DFT results

| formula | symmetry | case | method | remark | result |
|---|---|---|---|---|---|
| bare Cu(111) surface | - | tetrakis(dimethylamido)hafnium adsorbed on a full inhibitor layer of diethyl sulfide (bound by Et2S → C4H9S* + ½ H2; 2.7 per nm²), 1.48 nm² surface unit cell | optB88-vdW//r2SCAN+rVV10 | not checked against measurements | ΔE$_{ads}$ for the molecularly adsorbed state (negative = stable) -0.93 eV |
| bare RuAl(110) | - | surface Al atom (bonded to 6 Ru and 2 Al, and to O of the adsorbate; 0.1 Å above the adsorbate-free surface's top heavy atom) beside intact adsorbed CF3COOH, coverage 1.00 per nm² | r2SCAN ΔSCF on r2SCAN+rVV10 geometries | its lab check passed, but had no case like this | ΔBE(Al 2p3/2) vs. the substrate peak 0.68 eV; initial-state part of BE(Al 2p3/2) − BE(substrate Al 2p3/2) 0.75 eV; ΔBE_final(Al 2p3/2) vs. substrate peak -0.07 eV |
| amorphous InGaZnO4 | - | O atom (bonded to 2 Ga and 1 Zn; 3.03 Å from the defect) at an O vacancy holding one H (charge -1; as H on metal; the missing O was bonded to 1 In, 1 Ga and 1 Zn; nearest metals In at 1.6 Å, Ga at 1.7 Å, Zn at 2.5 Å, Zn at 2.7 Å and Ga at 3.7 Å) | r2SCAN | such values missed their lab check; a learned potential made the glass; metals trap two of the electrons, and in HSE06 such forms are almost never as stable as charge +1 | ¹⁷O quadrupole coupling constant (C_Q) 4.71 MHz; quadrupolar asymmetry parameter η$_Q$ 0.47 |
| amorphous In-Ga-Zn oxide (In:Ga:Zn = 2:2:1) | - | Zn atom (bonded to 4 O at 1.90 to 2.02 Å), defect-free, quenched sample 5 | LAK on r2SCAN geometries | such values missed their lab check; a learned potential made the glass | ⁶⁷Zn quadrupolar coupling constant C_Q -14.0 MHz |
| Ge at the coincidence interface of Cu(111) with β-Si3N4(0001) | - | one solute atom per 0.50 nm², matched at 9:1 surface cells, rotated by 0°, Si3N4 strained by -0.3% and -0.3% | r2SCAN | not checked against measurements; an idealized interface, with no sites tried inside the Si3N4; the conductor would break within itself first; the fracture surfaces are metastable | free-surface segregation energy of a solute from a substitutional site in bulk Cu to the Cu fracture surface (negative if bound) -0.96 eV |
| monoclinic P21/c Hf$_{0.5}$Zr$_{0.5}$O$_2$ with 3.12% cation-site Mg doping and 1.56% of O sites vacant for charge compensation | - | σ = 0, single SQS configuration, Zr$_{16}$Hf$_{15}$MgO$_{63}$ | PBEsol | not checked against measurements | shortest axis of the pseudocubic unit cell 5.119 Å; median of the three pseudocubic lattice parameters 5.183 Å; longest pseudocubic axis 5.286 Å |
| amorphous InGaZnO$_4$ with an amorphous Al$_2$O$_3$ overlayer | - | O atom (bonded to 1 H at 0.97 Å, 1 Al at 1.94 Å, 1 Cu at 2.09 Å and 1 Ga at 2.10 Å; bonded to the added H and Cu; 0.7 Å into the amorphous InGaZnO4 from the interface) at Cu on Ga's site with added H (charge 0; spin moment 1 μB; 1.6 Å into the amorphous InGaZnO4 from the interface) in a stack | HSE06 ΔSCF | atoms' shifts narrowly missed their lab check; one small model of the interface; the mean of any spin-split line | ΔE$_B$(O 1s) referenced to the average line position inside the a-InGaZnO$_4$ layer without the defect 1.36 eV |
| gas-phase reaction NbF$_5$ + HCl → NbClF$_4$ + HF | - | - | PW6B95-D3(BJ)//ωB97X-D3(BJ) | the same calculation in ωB97M-V missed its lab check on activation energies | activation enthalpy ΔH‡ at 298 K for the singlet pathway from isolated reactants 28.4 kJ/mol |
| amorphous HfO$_2$ film surface carrying 6.7 fluorine atoms per nm² | - | etch step *HfF5 + *O + HF(g) + HF(g) → *HfF5-F + *O-H + HF(g) (HF splitting its H-F bond over HfF5 and O, with a second HF as the proton's relay), at a site where one Hf atom starts bonded to F at 1.89, F at 2.06, F at 2.09, F at 2.15, F at 2.16, O at 1.96 Å, 1.19 nm² cell | RPBE//r2SCAN+rVV10 | not checked against measurements; a better way to the gas may need less; one patch of a glass that a learned potential made; one site of one small amorphous model; the surface is metastable, as it has a lower form | energy to desorb the gaseous product 0.59 eV |
| an O vacancy near the interface of amorphous Al2O3 on amorphous SiO2 | - | 0.1 Å into the amorphous SiO2 from interface 2, at a site bonded to 1 Al + 1 Si | HSE06 | one site in one model | net spin moment of the cell at charge +1 1 μ_B; shortest Si–Al separation across the vacancy, charge state +1 3.80 Å; highest Hirshfeld atomic spin density, on Si, q = +1 0.67 μ_B |
| cleavage of bromine from surface-bound Al(CH$_3$)$_2$Br, with Al(CH$_3$)$_2$ and Br both staying adsorbed, on Al$_3$Ta(110) terminated by aluminum | - | - | harmonic transition-state theory on optB88-vdW//rev-vdW-DF2 | the same calculation in rev-vdW-DF2 missed its lab check on barriers | log10 of the forward rate coefficient in s⁻¹ at 200 °C 8.2; log10 of the forward rate coefficient in s⁻¹ at 300 °C 8.9; log10 of the forward rate coefficient in s⁻¹ at 400 °C 9.4; log10(k$_{rev}$/s⁻¹) at 300 °C, per site at unit coverages 10.8; base-10 logarithm of the reactive sticking coefficient at 300 °C 0.0 |
| ligand-transfer intermediate in the gas-phase reaction InCl$_3$ + AlH(CH$_3$)$_2$ → InHCl$_2$ + Al(CH$_3$)$_2$Cl | - | spin singlet, original and newly formed bonds coexisting | ωB97X-D3(BJ) | - | aluminum–chlorine distance for the bond that the reaction forms 2.29 Å; Mayer bond index of the Al-Cl bond that the reaction creates 0.69 |
| ZnO (P63mc) with F on 2.08% of the O sites (8.8×10²⁰ cm⁻³) | - | periodic array of neutral dopants, at the undoped r2SCAN lattice, no spin-orbit coupling | LAK on r2SCAN geometries | the same calculation in HSE06 missed its lab check | Fermi level with the valence band maximum set to zero 2.437 eV; blue shift of the absorption edge 1.091 eV; electron optical effective mass 0.442 m_0; unscreened Drude plasma energy 1.66 eV |
| orthorhombic NiSi | Pnma, no. 62 | vacancy-assisted zinc migration, substitutional on the Si site, paired with a Si vacancy, b < a < c setting, chemical potentials limited by the elemental phases or spontaneous vacancy formation, competing compounds neglected | RPBE on r2SCAN geometries | the same calculation in r2SCAN missed its lab check; diffusion in real samples may be far faster | activation energy for diffusion including vacancy formation in the nickel-rich limit 1.94 eV; activation energy for diffusion including vacancy formation in the silicon-rich limit 2.86 eV |
| gas-phase reaction NH3 + cyclo[NHSiH2NHSiH2] → NH2SiH2NHSiH2NH2 | - | second reactant: a molecular model of a silazane ring of two Si; surface modeled: silicon nitride | transition-state theory with Eckart tunneling on PW6B95-D3(BJ)//ωB97X-D3(BJ) | not checked against measurements; a structure keeps a stray imaginary mode | log₁₀ of the second-order rate constant (cm³ molecule⁻¹ s⁻¹) in the infinite-pressure limit at 100 °C -22.6; log₁₀ of the second-order rate constant (cm³ molecule⁻¹ s⁻¹) in the infinite-pressure limit at 200 °C -20.7; log₁₀ of the second-order rate constant (cm³ molecule⁻¹ s⁻¹) in the infinite-pressure limit at 300 °C -19.4; log₁₀ of the second-order rate constant (cm³ molecule⁻¹ s⁻¹) in the infinite-pressure limit at 400 °C -18.5 |
| Si(OH)F$_2$–H species in the aqueous phase | - | unreacted, with the bond to be attacked shown as a dash | B3LYP-D4/C-PCM | - | Si-H bond distance (bond to the leaving group) 1.456 Å |
| Li2PtGa | F-43m | - | TASK | not checked against measurements | ρ₀λ figure of merit in the constant-mean-free-path approximation 8.71 ×10⁻¹⁶ Ω m² |
| tetragonal (P42/nmc) Hf$_{0.5}$Zr$_{0.5}$O$_2$:La with La at a cation-site fraction of 12.5% and compensating V_O at an O-site fraction of 3.12% | - | epitaxially strained to the (001) plane of the polar phase at -2% biaxial strain, in its own lowest-energy orientation, single Hf$_{14}$Zr$_{14}$La$_4$O$_{62}$ SQS | LDA | the same calculation in r2SCAN+rVV10 missed its lab check; the tetragonal cell is distorted, and is tetragonal only on average | ⟨ε^S⟩, static relative permittivity 29.7; static relative permittivity perpendicular to the film (constant strain, fourfold axis normal to the film) 29.0; smallest principal static relative permittivity, strain-clamped 27.3; intermediate principal static dielectric constant (strain-clamped) 29.7; largest principal static dielectric constant at fixed strain 32.2 |
| amorphous Ga2O3 | - | O atom (neighbours Ga at 1.80 Å (which has 4 O), Ga at 1.82 Å (4 O), Ga at 2.34 Å (4 O); 3.01 Å from the defect) at an O vacancy (charge 0; the missing O was bonded to 3 Ga; nearest metals Ga at 1.1 Å, Ga at 1.7 Å, Ga at 2.6 Å, Ga at 3.1 Å and Ga at 3.5 Å) | HSE06 on r2SCAN geometries | such values missed their lab check; a learned potential made the glass | ¹⁷O quadrupole coupling constant (C_Q) 5.75 MHz; quadrupolar asymmetry parameter η$_Q$ 0.75 |
| amorphous SiO$_2$ bearing 4.1 OH groups per square nanometer | - | N atom (in C6H6N; bonded to H and C, and to Si of the surface) of the adsorbed product of the step OH* + aniline → NHPh* + H2O, areal coverage of 0.69 per square nanometer | HSE06 ΔSCF on r2SCAN+rVV10 geometries | not checked against measurements; one small patch, and a learned potential made the glass; the surface is metastable, as it has a lower form; the product may have lower forms | ΔBE(N 1s) vs. N bonded to 2 H and C in C6H5NH2(g) -0.67 eV |
| AlMe2Cl adsorbed on GaN(0001), with NH2 on three in four of the top Ga atoms and NH3 on the rest | - | coverage 0.95 per nm², intact | r2SCAN+rVV10 | not checked against measurements; the slab has an unscreened polarization field; counts from the monomer, though the vapour can be largely dimers | adsorbate binding energy E$_b$ (more negative = stronger binding) -1.40 eV |
| Si(111):H (1 H per topmost Si) | - | ordered monolayer of the alkene C8H8 (Si-H* + R-CH=CH2 → Si-CH2CH2R*, R = phenyl), surface density 5.21 molecules per nm², 2 in each cell | rev-vdW-DF2 | this kind of calculation missed its lab check; such tilts were far too large | average tilt of the tails away from the perpendicular to the surface 8 deg |
| the reaction HCOO* → HCO* + O* on Mo(111) | - | - | RPBE//rev-vdW-DF2 | not checked against measurements | reaction energy relative to isolated adsorbed species, without coadsorbate interactions -0.05 eV |
| one bismuth atom on free-standing monolayer 1H-WSe$_2$ with a vacancy of one tungsten and three of its selenium neighbours (cut from the upper face) | - | at its adsorption site for approach from above, sheet supercell of 77 atoms | r2SCAN+rVV10 | - | top filled electronic level, measured from the vacuum level on the side where the atom sits -4.90 eV; E$_{LUMO}$ − E$_{vac}$ (atom side) -4.52 eV |